r²SCAN gives the (0001) surface of YSnP2 (R-3m) (another cut) an E_surf of 1.2 J m⁻².

r²SCAN gives Cs2PbGeCl6 (R3, no. 146) a heat of formation of -1.6 eV atom⁻¹.

r2SCAN+rVV10 gives inverse perovskite Ca3SnN a magnetization M of 0.1 Bohr magnetons per atom.

r²SCAN predicts that intermetallic LuPd2Cd (Fm-3m, no. 225) has a heat of formation of -0.8 eV atom⁻¹.